Calculations on the band of the Mo-O stretch of O bonded to Mo and Si (mixed with the Si-O stretch of O bonded to Mo and Si; one mode per cell) at the reacting site before the step O-MoCl4* + N2H4 → O-MoCl3(NHNH2)* + HCl (earlier: MoCl5 binds at O-H and loses Cl as HCl) on α-cristobalite SiO2(101) with 4.9 single silanols per nm² (1.6 nm² cell) with r²SCAN+rVV10 yield a mean length of the stretching bonds of 1.791 Å, a Cartesian force constant between the bond's two atoms (along the bond) of 28.7 eV/Å² and a share of the named motion in the band of 40 %.